Calculated properties

SevenNet-0 (machine-learned potential) predicts that the Sb_{Ge} defect (site 2 of 3) in TiGe3O8 (Pmmm) (substituted fraction x = 1/9) has a substitution energy of 1.22 eV. r2SCAN+D3(BJ) gives Sn substituting for Al (site 1 of 3) in GaAl3N2As2 (Pm) (1 in 12) a substitution energy of 2.29 eV. GGA-PBEsol gives Ga substituting for Pt in Pt3Al (Pm-3m) (1 in 24) a substitution energy of -0.88 eV. GGA-PBEsol predicts that the Ag_{Hg} defect in HgZnO2 (I-42d) (substituted fraction x = 1/8) has a substitution energy of 1.04 eV. r²SCAN gives the La_{Ba} defect (next to 5 Ba and 4 Ga) in Ba4AuGa (P4/mmm) (substituted fraction x = 1/16) a substitution energy of -0.05 eV. GGA-PBEsol gives the Lu_{Zr} defect in AgFeZr2F11 (C2/m) (substituted fraction x = 1/4) a substitution energy of -0.58 eV. GGA-PBEsol predicts that the S_{O} defect in La2Cd2PSbO2 (P4mm) (substituted fraction x = 1/8) has a substitution energy of 3.59 eV. WC gives the Hf_{Nb} defect in Nb4Mo5 (I4/mmm) (substituted fraction x = 1/12) (remark: doubtful: it includes the strain energy of another functional's geometry) a substitution energy of 0.23 eV. optB86b-vdW predicts that the Ge_{Ga} defect (site 1 of 2) in BaSrGa2Al2 (P4mm) (substituted fraction x = 1/8) (remark: doubtful: it includes the strain energy of another functional's geometry) has a substitution energy of -0.08 eV. GGA-PBEsol gives the Zn_{Cu} defect (site 1 of 2) in enargite-type Cu3SbS4 (substituted fraction x = 1/12) a substitution energy of -0.55 eV. GGA-PBEsol gives the Br_{F} defect in K3SeO4F (I4/mcm) (substituted fraction x = 1/4) (remark: doubtful: this method may have relaxed the cell to another structure than the given one) a substitution energy of 1.92 eV. HSE gives the Cd_{Cu} defect in Pt7Cu (Fm-3m) (substituted fraction x = 1/4) a substitution energy of -0.57 eV. MACE-MPA-0 (machine-learned potential) predicts that Ni substituting for Pt in Mo5RuPtAl (Pmm2) (1 in 4) has a substitution energy of 0.57 eV. MACE-MPA-0 (machine-learned potential) predicts that Cr substituting for Mo in TaWMo2Se8 (P-6m2) (1 in 6) (remark: doubtful: it includes the strain energy of another functional's geometry) has a substitution energy of 0.99 eV. optB88-vdW predicts that Al substituting for Si in BaSi2 (P4332) (1 in 32) (remark: doubtful: it includes the strain energy of another functional's geometry) has a substitution energy of 0.20 eV. HSE gives the Br_{Se} defect (next to 1 Cu and 2 Sc) in BaScCuSe3 (P21/m) (substituted fraction x = 1/12) a substitution energy of 0.90 eV. GGA-PBEsol gives the Sn_{Ca} defect in CaMnF6 (R-3) (substituted fraction x = 1/4) a substitution energy of 4.65 eV. LDA predicts that Nb substituting for Sn (site 1 of 2) in HfSn2PtSe8 (P3m1) (1 in 6) (remark: doubtful: it includes the strain energy of another functional's geometry) has a substitution energy of -1.13 eV. SevenNet-0 (machine-learned potential) predicts that the Se_{S} defect (site 1 of 2) in KS (P-62m) (substituted fraction x = 1/18) has a substitution energy of 0.00 eV. PET-OMAD-S (machine-learned potential) predicts that the Ge_{Ga} defect in Ta10Ga6N (P-31m) (substituted fraction x = 1/12) has a substitution energy of -0.30 eV. r2SCAN+D3(BJ) gives the Rh_{Zn} defect in orthorhombic ZnSiN2 (substituted fraction x = 1/8) a substitution energy of 3.59 eV. PET-MAD-S 1.6 (machine-learned potential) predicts that the Si_{Al} defect in InGa2AlSb4 (I-42m) (substituted fraction x = 1/5) has a substitution energy of 0.93 eV. LDA predicts that Pb substituting for Sb in Ti2Ni9Sb (P4/mmm) (1 in 4) (remark: doubtful: it includes the strain energy of another functional's geometry) has a substitution energy of 0.87 eV. HSE predicts that the Ge_{Al} defect (site 2 of 2) in Sc2InAl3N6 (P-3m1) (substituted fraction x = 1/12) (remark: doubtful: it includes the strain energy of another functional's geometry) has a substitution energy of 4.26 eV.